DFT results

Within r²SCAN, an O dangling bond (backed by one Si) with added CH3 near the interface of SiO2 on Si(001) (model 2) (3.8 Å into the amorphous SiO2 from interface 2) (remark: one site in one model; this method missed its lab check) is found to have a d(C-H), q = 0 of 1.076 Å, a harmonic wavenumber of the C-H stretching vibration for charge state 0 of 3251 cm⁻¹, an anharmonic carbon-hydrogen stretching wavenumber, charge 0 of 3144 cm⁻¹, a harmonic C-D bond-stretching wavenumber, charge state q = 0 of 2387 cm⁻¹ and an anharmonic C-D LVM wavenumber, q = 0 of 2329 cm⁻¹.